crystal, space group, functional, remark, result
Ga2PSCl, No. 156, HSE06 hybrid DFT, -, calculated Eg 1.95 eV
MgNbC2O5, No. 2, r2SCAN+rVV10, without LO-TO splitting, highest-frequency Γ mode without LO–TO splitting 1839 1/cm
hafnium technetium antimonide (HfTcSb), No. 139, linear response in PBEsol, -, electron-phonon coupling strength 0.40
MgTeO4, P21/c, HSE06 hybrid DFT, -, calculated Eg 3.30 eV